Task: estimate the PBEsol result for w-aluminum nitride (at 1.5 GPa).
Answer: theoretical direct band gap 4.136 eV
As measured, AlN (P63mc) at ambient pressure has a band gap of 6.28 eV.

Task: estimate the LDA result for cubic Sc4Ag3Rh [#229].
Answer: theoretical energy gap 0.0 eV